Ag3SbSe4 (I-42m, tetragonal) / r2SCAN+rVV10 / theoretical density 5.82 g/cm3 / decomposition energy (negative if stable) 52 meV/atom / E_coh 3.01 eV/atom / electronic density of states at the Fermi level N(E_F) 0.00 per eV per atom
NdNiRuGe2 (P4/nmm, tetragonal) / r2SCAN / theoretical density 8.64 g/cm3 / decomposition energy (negative if stable) 21 meV/atom / electronic density of states at the Fermi level N(E_F) 0.59 per eV per atom